Simulation summary

amorphous InGaZnO4, In atom (neighbours O at 2.05, 2.11, 2.11, 2.21 and 2.38 Å; nearest metal Ga at 3.02 Å; 2.8 Å from the defect) at an O vacancy holding one H (charge 0; as H on metal; the missing O was bonded to 3 In and 1 Zn; nearest metals In at 2.1 Å, Zn at 2.3 Å, In at 2.5 Å, In at 2.8 Å and Ga at 3.0 Å) | LAK on r2SCAN geometries (remark: not checked against measurements; a learned potential made the glass; the isotropic part lacks core polarization; this form is never the stable one in HSE06) | isotropic part of the ¹¹⁵In hyperfine tensor 112 MHz | smallest-magnitude principal value of the ¹¹⁵In hyperfine tensor 109 MHz | ¹¹⁵In hyperfine interaction along the principal axis of second-strongest coupling 109 MHz | A_max(¹¹⁵In) (hyperfine principal value of largest magnitude) 118 MHz
amorphous In-Ga-Zn oxide (In:Ga:Zn = 1:2:1), In atom (neighbours O at 2.10, 2.11, 2.19, 2.19 and 2.21 Å; nearest metal Ga at 2.88 Å; 2.4 Å from the defect) at an O vacancy holding one H (charge 0; as H on metal; the missing O was bonded to 3 In and 1 Ga; nearest metals Ga at 2.2 Å, In at 2.4 Å, In at 2.5 Å, In at 2.6 Å and Zn at 3.1 Å) | HSE06 on r2SCAN geometries (remark: not checked against measurements; a learned potential made the glass; it may ionize in a larger cell; this method's Ga and In couplings were 30 to 70% too small in two measured radicals; the isotropic part lacks core polarization; this form is never the stable one in HSE06) | isotropic part of the ¹¹⁵In hyperfine tensor 242 MHz | smallest-magnitude principal value of the ¹¹⁵In hyperfine tensor 239 MHz | ¹¹⁵In hyperfine interaction along the principal axis of second-strongest coupling 240 MHz | A_max(¹¹⁵In) (hyperfine principal value of largest magnitude) 247 MHz
amorphous multicomponent oxide with In, Ga and Zn cations in a mole ratio of 2:1:1, In atom (neighbours O at 2.12, 2.13, 2.15, 2.16 and 2.28 Å; nearest metal In at 3.08 Å; 2.23 Å from the defect) at an O vacancy (charge +1; the missing O was bonded to 2 In and 1 Ga; nearest metals In at 1.9 Å, Ga at 2.2 Å, In at 2.2 Å, Zn at 3.8 Å and In at 3.9 Å) | r²SCAN (remark: not checked against measurements; a learned potential made the glass; this method's Ga and In couplings were 30 to 70% too small in two measured radicals; the isotropic part lacks core polarization; this form is never the stable one in HSE06) | isotropic part of the ¹¹⁵In hyperfine tensor 90.0 MHz | smallest-magnitude principal value of the ¹¹⁵In hyperfine tensor 73.0 MHz | ¹¹⁵In hyperfine interaction along the principal axis of second-strongest coupling 75.0 MHz | A_max(¹¹⁵In) (hyperfine principal value of largest magnitude) 121 MHz
amorphous In-Ga-Zn oxide (In:Ga:Zn = 2:3:1), In atom (neighbours O at 2.10, 2.13, 2.15, 2.20 and 2.33 Å; nearest metal Ga at 3.14 Å; 2.56 Å from the defect) at an O vacancy (charge +1; the missing O was bonded to 2 In and 1 Ga; nearest metals Ga at 1.6 Å, In at 2.5 Å, In at 2.6 Å, Zn at 2.9 Å and Ga at 2.9 Å) | HSE06 on r2SCAN geometries (remark: not checked against measurements; a learned potential made the glass; this method's Ga and In couplings were 30 to 70% too small in two measured radicals; the isotropic part lacks core polarization; this form is never the stable one in HSE06) | isotropic part of the ¹¹⁵In hyperfine tensor 656 MHz | smallest-magnitude principal value of the ¹¹⁵In hyperfine tensor 623 MHz | ¹¹⁵In hyperfine interaction along the principal axis of second-strongest coupling 628 MHz | A_max(¹¹⁵In) (hyperfine principal value of largest magnitude) 717 MHz
amorphous multicomponent oxide with In, Ga and Zn cations in a mole ratio of 2:1:2, In atom (neighbours O at 2.08, 2.10, 2.23, 2.30, 2.33 and 2.52 Å; nearest metal Zn at 3.13 Å; 3.67 Å from the defect) at an O vacancy (charge +1; the missing O was bonded to 2 In and 2 Zn; nearest metals In at 2.3 Å, In at 2.3 Å, Zn at 2.7 Å, Zn at 3.1 Å and In at 3.7 Å) | r²SCAN (remark: not checked against measurements; a learned potential made the glass; it may ionize in a larger cell; this method's Ga and In couplings were 30 to 70% too small in two measured radicals; the isotropic part lacks core polarization; this form is never the stable one in HSE06) | isotropic part of the ¹¹⁵In hyperfine tensor 177 MHz | smallest-magnitude principal value of the ¹¹⁵In hyperfine tensor 175 MHz | ¹¹⁵In hyperfine interaction along the principal axis of second-strongest coupling 176 MHz | A_max(¹¹⁵In) (hyperfine principal value of largest magnitude) 179 MHz
amorphous multicomponent oxide with In, Ga and Zn cations in a mole ratio of 1:1:2, In atom (neighbours O at 2.06, 2.08, 2.19 and 2.43 Å; nearest metal Zn at 3.11 Å; 2.04 Å from the defect) with the most spin in its sphere at an O vacancy (charge +1; the missing O was bonded to 1 In and 2 Zn; nearest metals Zn at 1.9 Å, In at 2.0 Å, Zn at 2.4 Å, Zn at 2.8 Å and In at 3.4 Å) | r²SCAN (remark: not checked against measurements; a learned potential made the glass; this method's Ga and In couplings were 30 to 70% too small in two measured radicals; the isotropic part lacks core polarization; this form is never the stable one in HSE06) | isotropic part of the ¹¹⁵In hyperfine tensor 2638 MHz | smallest-magnitude principal value of the ¹¹⁵In hyperfine tensor 2566 MHz | ¹¹⁵In hyperfine interaction along the principal axis of second-strongest coupling 2572 MHz | A_max(¹¹⁵In) (hyperfine principal value of largest magnitude) 2776 MHz
amorphous In-Zn oxide (In:Zn = 1:2), In atom (neighbours O at 2.10, 2.10, 2.10 and 2.26 Å; nearest metal Zn at 2.89 Å; 1.81 Å from the defect) with the most spin in its sphere at an O vacancy (charge +1; the missing O was bonded to 1 In and 3 Zn; nearest metals Zn at 1.7 Å, In at 1.8 Å, Zn at 2.2 Å, Zn at 2.7 Å and In at 3.2 Å) | LAK on r2SCAN geometries (remark: not checked against measurements; a learned potential made the glass; it may ionize in a larger cell; the isotropic part lacks core polarization; this form is never the stable one in HSE06) | isotropic part of the ¹¹⁵In hyperfine tensor 1867 MHz | smallest-magnitude principal value of the ¹¹⁵In hyperfine tensor 1811 MHz | ¹¹⁵In hyperfine interaction along the principal axis of second-strongest coupling 1815 MHz | A_max(¹¹⁵In) (hyperfine principal value of largest magnitude) 1975 MHz
amorphous indium zinc oxide with an atomic In:Zn ratio of 1:1, In atom (neighbours O at 2.14, 2.16, 2.19, 2.30, 2.37 and 2.40 Å; nearest metal Zn at 3.27 Å; 4.62 Å from the defect) at an O vacancy (charge +1; the missing O was bonded to 2 In and 1 Zn; nearest metals In at 1.9 Å, In at 2.0 Å, Zn at 2.1 Å, Zn at 3.4 Å and Zn at 3.4 Å) | r²SCAN (remark: not checked against measurements; a learned potential made the glass; it may ionize in a larger cell; this method's Ga and In couplings were 30 to 70% too small in two measured radicals; the isotropic part lacks core polarization; this form is never the stable one in HSE06) | isotropic part of the ¹¹⁵In hyperfine tensor 95.5 MHz | smallest-magnitude principal value of the ¹¹⁵In hyperfine tensor 94.7 MHz | ¹¹⁵In hyperfine interaction along the principal axis of second-strongest coupling 94.8 MHz | A_max(¹¹⁵In) (hyperfine principal value of largest magnitude) 97.1 MHz
amorphous indium gallium oxide with an atomic In:Ga ratio of 1:5, In atom (neighbours O at 2.00, 2.04, 2.23, 2.28, 2.45 and 2.47 Å; nearest metal Ga at 3.30 Å; 5.88 Å from the defect) at an O vacancy holding one H (charge 0; as H on metal; the missing O was bonded to 3 Ga; nearest metals Ga at 1.8 Å, Ga at 1.9 Å, Ga at 2.2 Å, Ga at 3.3 Å and In at 3.9 Å) | r²SCAN (remark: not checked against measurements; a learned potential made the glass; the structure isn't a minimum in HSE06; this method's Ga and In couplings were 30 to 70% too small in two measured radicals; the isotropic part lacks core polarization; this form is never the stable one in HSE06) | isotropic part of the ¹¹⁵In hyperfine tensor 88.8 MHz | smallest-magnitude principal value of the ¹¹⁵In hyperfine tensor 87.5 MHz | ¹¹⁵In hyperfine interaction along the principal axis of second-strongest coupling 87.9 MHz | A_max(¹¹⁵In) (hyperfine principal value of largest magnitude) 90.9 MHz
amorphous multicomponent oxide with In, Ga and Zn cations in a mole ratio of 4:1:1, In atom (neighbours O at 2.17, 2.19, 2.19, 2.27, 2.29 and 2.33 Å; nearest metal Zn at 2.89 Å; 4.27 Å from the defect) at an O vacancy (charge +1; the missing O was bonded to 3 In; nearest metals In at 1.8 Å, In at 2.3 Å, In at 2.7 Å, In at 3.8 Å and In at 3.9 Å) | LAK on r2SCAN geometries (remark: not checked against measurements; a learned potential made the glass; it may ionize in a larger cell; the isotropic part lacks core polarization; this form is never the stable one in HSE06) | isotropic part of the ¹¹⁵In hyperfine tensor 216 MHz | smallest-magnitude principal value of the ¹¹⁵In hyperfine tensor 214 MHz | ¹¹⁵In hyperfine interaction along the principal axis of second-strongest coupling 215 MHz | A_max(¹¹⁵In) (hyperfine principal value of largest magnitude) 219 MHz
amorphous multicomponent oxide with In, Ga and Zn cations in a mole ratio of 1:3:2, In atom (neighbours O at 2.05, 2.10, 2.11, 2.24 and 2.27 Å; nearest metal Ga at 3.03 Å; 4.26 Å from the defect) at an O vacancy (charge +1; the missing O was bonded to 1 In and 2 Zn; nearest metals In at 2.0 Å, Zn at 2.0 Å, Zn at 2.5 Å, In at 3.4 Å and In at 3.4 Å) | LAK on r2SCAN geometries (remark: not checked against measurements; a learned potential made the glass; the isotropic part lacks core polarization; this form is never the stable one in HSE06) | isotropic part of the ¹¹⁵In hyperfine tensor 43.1 MHz | smallest-magnitude principal value of the ¹¹⁵In hyperfine tensor 42.5 MHz | ¹¹⁵In hyperfine interaction along the principal axis of second-strongest coupling 42.9 MHz | A_max(¹¹⁵In) (hyperfine principal value of largest magnitude) 43.8 MHz